Task: estimate the r2SCAN result for Ge migration by the vacancy mechanism in RhSi (Pnma) (on Si's site, paired with a vacancy of Si, axes b < a < c, rich limits set by the pure elements or spontaneous vacancies, ignoring other compounds) (remark: this method missed its lab check; diffusion in real samples may be far faster).
Answer: E_a for diffusion, equilibrium c_v, Rh-rich 2.36 eV and E_a for diffusion, equilibrium c_v, Si-rich 4.05 eV

Q: What does RPBE on r²SCAN geometries give for Na diffusion via vacancies in VN (vanadium nitride) (P-6m2) (substitutional on the V site, paired with a V vacancy, chemical potentials limited by the elemental phases or spontaneous vacancy formation, competing compounds neglected) (remark: the same calculation in r2SCAN missed its lab check; a structure wasn't relaxed in its final electronic state; diffusion in real samples may be far faster)?
A: The E_a for diffusion, equilibrium c_v, V-rich is 5.97 eV and the E_a for diffusion, equilibrium c_v, N-rich is 4.03 eV.

Task: estimate the r2SCAN result for Cr diffusion via vacancies in Ti2AlN (P6_3/mmc) (occupying the Al lattice site, associated with a missing Al atom) (remark: this method missed its lab check; diffusion in real samples may be far faster).
Answer: diffusion activation energy at the equilibrium vacancy concentration, bulk Al reference 4.13 eV

Task: estimate the r2SCAN result for Ir diffusion via vacancies in CoSi2 (cobalt disilicide) (Fm-3m) (at a Co lattice site with a paired Co vacancy, rich limits bounded by the pure elements or by spontaneously forming vacancies, no competing compounds included) (remark: this method missed its lab check; an upper bound; diffusion in real samples may be far faster).
Answer: E_a for diffusion, equilibrium c_v, Co-rich 4.49 eV and E_a for diffusion, equilibrium c_v, Si-rich 3.26 eV

Q: What does optB86b-vdW on r²SCAN geometries give for Sb diffusion via vacancies in Ni2Si (dinickel silicide) (Pnma) (Sb_Ni + V_Ni start, lowest-energy pair with Sb on the Si site, axes b < a < c, rich limits from the elemental phases or spontaneous vacancy formation, competing phases ignored) (remark: the same calculation in r2SCAN missed its lab check; an upper bound; diffusion in real samples may be far faster)?
A: The E_a for diffusion, equilibrium c_v, Ni-rich is 1.94 eV and the E_a for diffusion, equilibrium c_v, Si-rich is 1.14 eV.

Task: estimate the r2SCAN result for Ir diffusion via vacancies in ZrC (zirconium carbide) (Fm-3m) (at a Zr lattice site with a paired Zr vacancy, rich limits bounded by the pure elements or by spontaneously forming vacancies, no competing compounds included) (remark: this method missed its lab check; a lower path may be missing; diffusion in real samples may be far faster).
Answer: E_a for diffusion, equilibrium c_v, Zr-rich 10.51 eV and E_a for diffusion, equilibrium c_v, C-rich 9.37 eV

Q: What does RPBE on r²SCAN geometries give for Mg diffusion via vacancies in HfB2 (hafnium diboride) (P6/mmm) (at a Hf lattice site with a paired Hf vacancy, rich limits bounded by the pure elements or by spontaneously forming vacancies, no competing compounds included) (remark: the same calculation in r2SCAN missed its lab check; may not be converged with the cell's size; diffusion in real samples may be far faster)?
A: The E_a for diffusion, equilibrium c_v, Hf-rich is 10.19 eV and the E_a for diffusion, equilibrium c_v, B-rich is 7.25 eV.

Q: What does RPBE on r²SCAN geometries give for Os diffusion via vacancies in Ag (silver) (Fm-3m) (occupying the Ag lattice site, associated with a missing Ag atom) (remark: the same calculation in r2SCAN missed its lab check on differences between solutes)?
A: The Q with thermal equilibrium vacancies is 1.98 eV and the diffusion activation energy at constant vacancy concentration is 1.35 eV.

Q: What does RPBE on r²SCAN geometries give for Ta diffusion via vacancies in W2C (ditungsten carbide) (P-31m) (at a W lattice site with a paired W vacancy, rich limits bounded by the pure elements or by spontaneously forming vacancies, no competing compounds included) (remark: the same calculation in r2SCAN missed its lab check; diffusion in real samples may be far faster)?
A: The E_a for diffusion, equilibrium c_v, W-rich is 4.39 eV and the E_a for diffusion, equilibrium c_v, C-rich is 4.34 eV.

Task: estimate the optB86b-vdW on r²SCAN geometries result for Au diffusion via vacancies in OsAl (Pm-3m) (at an Al lattice site with a paired Al vacancy, rich limits bounded by the pure elements or by spontaneously forming vacancies, no competing compounds included) (remark: the same calculation in r2SCAN missed its lab check; a lower, disordered structure isn't counted; an upper bound; diffusion in real samples may be far faster).
Answer: E_a for diffusion, equilibrium c_v, Os-rich 5.67 eV and E_a for diffusion, equilibrium c_v, Al-rich 6.41 eV

Q: What does optB86b-vdW on r²SCAN geometries give for Li diffusion via vacancies in Mo2C (dimolybdenum carbide) (Pbcn) (on the Mo site, paired with a V_Mo, axes a < c < b, rich limits from the pure elements or spontaneous vacancy formation, competing phases ignored) (remark: the same calculation in r2SCAN missed its lab check; diffusion in real samples may be far faster)?
A: The E_a for diffusion, equilibrium c_v, Mo-rich is 5.36 eV and the E_a for diffusion, equilibrium c_v, C-rich is 5.08 eV.

Task: estimate the RPBE on r²SCAN geometries result for La diffusion via vacancies in TiSi (titanium monosilicide) (Pnma) (on the Si site, paired with a V_Si, axes b < c < a, rich limits from the pure elements or spontaneous vacancy formation, competing phases ignored) (remark: the same calculation in r2SCAN missed its lab check; diffusion in real samples may be far faster).
Answer: E_a for diffusion, equilibrium c_v, Ti-rich 1.83 eV and E_a for diffusion, equilibrium c_v, Si-rich 3.31 eV

Task: estimate the RPBE on r²SCAN geometries result for Mg migration by the vacancy mechanism in V2AlC (P63/mmc) (on Al's site, paired with a vacancy of Al) (remark: the same calculation in r2SCAN missed its lab check; diffusion in real samples may be far faster).
Answer: diffusion activation energy at the equilibrium vacancy concentration, bulk Al reference 3.50 eV

Task: estimate the RPBE on r²SCAN geometries result for Si diffusion via vacancies in Hf (hafnium) (P6_3/mmc) (occupying the Hf lattice site, associated with a missing Hf atom) (remark: the same calculation in r2SCAN missed its lab check on differences between solutes).
Answer: Q with thermal equilibrium vacancies 3.06 eV and diffusion activation energy at constant vacancy concentration 0.81 eV

Q: What does RPBE on r²SCAN geometries give for Ge migration by the vacancy mechanism in ZrSi2 (Cmcm) (on Si's site, paired with a vacancy of Si, axes c < a < b, rich limits set by the pure elements or spontaneous vacancies, ignoring other compounds) (remark: the same calculation in r2SCAN missed its lab check; diffusion in real samples may be far faster)?
A: The E_a for diffusion, equilibrium c_v, Zr-rich is 1.06 eV and the E_a for diffusion, equilibrium c_v, Si-rich is 1.89 eV.

Q: What does optB86b-vdW on r²SCAN geometries give for Na diffusion via vacancies in Nb4N3 (I4/mmm) (at a Nb lattice site with a paired Nb vacancy, rich limits bounded by the pure elements or by spontaneously forming vacancies, no competing compounds included) (remark: the same calculation in r2SCAN missed its lab check; diffusion in real samples may be far faster)?
A: The E_a for diffusion, equilibrium c_v, Nb-rich is 5.50 eV and the E_a for diffusion, equilibrium c_v, N-rich is 3.49 eV.

Q: What does RPBE on r²SCAN geometries give for Rh diffusion via vacancies in Ti (titanium) (P6_3/mmc) (occupying the Ti lattice site, associated with a missing Ti atom) (remark: the same calculation in r2SCAN missed its lab check on differences between solutes; a lower path may be missing)?
A: The Q with thermal equilibrium vacancies is 2.53 eV and the diffusion activation energy at constant vacancy concentration is 0.44 eV.

Q: What does optB86b-vdW on r²SCAN geometries give for La diffusion via vacancies in RuTi (Pm-3m) (at a Ti lattice site with a paired Ti vacancy, rich limits bounded by the pure elements or by spontaneously forming vacancies, no competing compounds included) (remark: the same calculation in r2SCAN missed its lab check; an upper bound; diffusion in real samples may be far faster)?
A: The E_a for diffusion, equilibrium c_v, Ru-rich is 4.04 eV and the E_a for diffusion, equilibrium c_v, Ti-rich is 5.57 eV.

Task: estimate the PBEsol on r²SCAN geometries result for vanadium diffusion via vacancies in IrSi (iridium monosilicide) (Pnma) (substitutional on the Ir site, paired with an Ir vacancy, b < a < c setting, chemical potentials limited by the elemental phases or spontaneous vacancy formation, competing compounds neglected) (remark: the same calculation in r2SCAN missed its lab check; an upper bound; diffusion in real samples may be far faster).
Answer: E_a for diffusion, equilibrium c_v, Ir-rich 4.81 eV and E_a for diffusion, equilibrium c_v, Si-rich 3.35 eV

Task: estimate the PBEsol on r²SCAN geometries result for V migration by the vacancy mechanism in ZrB2 (P6/mmm) (on Zr's site, paired with a vacancy of Zr, rich limits set by the pure elements or spontaneous vacancies, ignoring other compounds) (remark: the same calculation in r2SCAN missed its lab check; may not be converged with the cell's size; diffusion in real samples may be far faster).
Answer: E_a for diffusion, equilibrium c_v, Zr-rich 11.11 eV and E_a for diffusion, equilibrium c_v, B-rich 7.87 eV

Task: estimate the optB86b-vdW on r²SCAN geometries result for vanadium diffusion via vacancies in NiAl (nickel monoaluminide) (Pm-3m) (at an Al lattice site with a paired Al vacancy, rich limits bounded by the pure elements or by spontaneously forming vacancies, no competing compounds included) (remark: the same calculation in r2SCAN missed its lab check; diffusion in real samples may be far faster).
Answer: E_a for diffusion, equilibrium c_v, Ni-rich 2.88 eV and E_a for diffusion, equilibrium c_v, Al-rich 3.95 eV

Task: estimate the r2SCAN result for Bi migration by the vacancy mechanism in TaN (P-62m) (on Ta's site, paired with a vacancy of Ta, rich limits set by the pure elements or spontaneous vacancies, ignoring other compounds) (remark: this method missed its lab check; may not be converged with the cell's size; diffusion in real samples may be far faster).
Answer: E_a for diffusion, equilibrium c_v, Ta-rich 7.65 eV and E_a for diffusion, equilibrium c_v, N-rich 4.95 eV

Task: estimate the PBEsol on r²SCAN geometries result for Cr diffusion via vacancies in Re (rhenium) (P6_3/mmc) (occupying the Re lattice site, associated with a missing Re atom) (remark: the same calculation in r2SCAN missed its lab check on differences between solutes).
Answer: Q with thermal equilibrium vacancies 4.92 eV and diffusion activation energy at constant vacancy concentration 1.43 eV

Task: estimate the optB86b-vdW on r²SCAN geometries result for Ti diffusion via vacancies in IrO2 (iridium oxide) (P4_2/mnm) (at an Ir lattice site with a paired Ir vacancy, rich limits bounded by the pure elements or by spontaneously forming vacancies, no competing compounds included) (remark: the same calculation in r2SCAN missed its lab check; a lower path may be missing; diffusion in real samples may be far faster).
Answer: E_a for diffusion, equilibrium c_v, Ir-rich 7.53 eV and E_a for diffusion, equilibrium c_v, O-rich 4.69 eV